First-principles data

Within rev-vdW-DF2, tetragonal ZnAg$_3$La$_4$ in P4/mmm, no. 123 (at 4 GPa) is found to have a DOS near E$_F$ (about ±0.2 eV) of 1.013 states/eV per atom.
Within PBEsol, NiAgIn4 in P4/mmm (at 6 GPa) is found to have a DOS near E$_F$ (about ±0.2 eV) of 0.344 states/eV per atom.
Within optPBE-vdW, hexagonal CuPdLa$_2$Ge$_2$ in P$\bar{6}$m2, no. 187 is found to have a DOS near E$_F$ (about ±0.2 eV) of 0.647 states/eV per atom.
Within rMS-RPBEl, orthorhombic ZrTa$_5$ in Cmmm, no. 65 (on the lattice of Ta5Nb) is found to have a DOS near E$_F$ (about ±0.2 eV) of 1.456 states/eV per atom.